DFT results

Q: What does HSE06 on r²SCAN geometries give for a Ga atom (bonded to 4 O; 3.88 Å from the defect) at an O vacancy (charge 0; the missing O was bonded to 2 Ga and 2 Zn; nearest metals Ga at 1.2 Å, Zn at 1.8 Å, Zn at 1.9 Å, Ga at 2.6 Å and Ga at 2.9 Å) in InGaZnO4 (amorphous, low density, 5.53 g/cm³) (remark: such values missed their lab check; a learned potential made the glass)?
A: The ⁷¹Ga quadrupole coupling constant (C_Q) is -7.8 MHz.

Q: What does r²SCAN give for a Ga atom (bonded to 5 O at 1.81 to 2.10 Å) in a-Ga2O3 (sample 3, generated by quenching, no defect introduced) (remark: such values missed their lab check; a learned potential made the glass)?
A: The ⁷¹Ga quadrupole coupling constant (C_Q) is -17.1 MHz and the EFG tensor asymmetry is 0.13.

Task: estimate the LAK on r²SCAN geometries result for a Ga atom (bonded to 4 O at 1.85 to 1.87 Å) (the lower in coupling of 2 such) in amorphous Ga-Zn-O with Ga:Zn = 5:1 (sample 2, generated by quenching, no defect introduced) (remark: such values missed their lab check; a learned potential made the glass).
Answer: ⁷¹Ga quadrupole coupling constant (C_Q) 14.4 MHz